First-principles data

According to r2SCAN, nitrogen diffusing interstitially in face-centered cubic Rh (path: the lowest for long-range travel) (remark: the same calculation in PBEsol missed its lab check) has a migration volume (positive if pressure raises the barrier) of 2.7 Å³, a slope of the migration barrier with tensile biaxial strain in the (111) plane (minimum over orientations) of -205 meV/%, a slope of the migration barrier with tensile biaxial strain in the (111) plane (maximum over orientations) of -24 meV/% and a slope of the migration barrier with tensile strain under uniaxial stress along [100] of -18 meV/%.